N on O's site with added H near the interface of amorphous SiO2 on amorphous InGaZnO4 (model 2) (6.4 Å into the amorphous InGaZnO4 from interface 1) was studied in HSE06 hybrid DFT (remark: one site in one model), where its net spin moment (charge state +2) equals 0.00 μB.
a C dangling bond with three Si back-bonds and added NH2 near the SiO2 interface on the polar faces of 4H-SiC (distance from interface 2 1.0 Å, within 4H-SiC, (000-1) C-face in contact with SiO2) was studied in HSE06 hybrid DFT (remark: one site in one model; its depth differs with its charge), where its net spin moment (charge state +1) equals 1 μB and its largest Hirshfeld spin of one atom, on N (charge state +1) equals 0.42 μB.
Within HSE06 hybrid DFT, H_i near the o-Hf0.5Zr0.5O2(100)/a-SiO2 interface (distance to interface 1 = 6.4 Å, in a-SiO2, CN(O) = 1 at q = +1, CN(Si) = 1 at q = -1) (remark: one site in one model; the H stays a proton, with its electrons on the stack's own atoms) is found to have a net spin moment (charge state 0) of 1 μB, a length of the H atom's shortest bond, to O (charge state 0) of 0.961 Å, an intrinsic atomic orbital (IAO) charge of the H atom (charge state 0) of 0.41 e and a largest Hirshfeld spin of one atom, on Si (charge state 0) of 0.68 μB.